First-principles data

Ruddlesden-Popper Sr₂NdMn₂O₇ by PBE+U => volume 12.8 A^3/atom
CdBr₂, 2D slab by DFT-PBE => conduction band minimum below the vacuum level 4.10 eV
La₂RuAlO₆ (P4/mmm) by DFT (r2SCAN) (remark: doubtful) => largest local spin magnetic moment μ_spin 0.683 Bohr magnetons
HfRu₂VO₈ (P4̄m2) by PET-OMat-S (machine-learned potential) (remark: without LO-TO splitting) => top zone-centre optical mode 650 1/cm